Simulation summary

olivine LiFePO4
functional: r2SCAN+D3, with HSE06's ε∞
remark: D3 may have made this false
total (electronic + ionic) dielectric constant: 8.4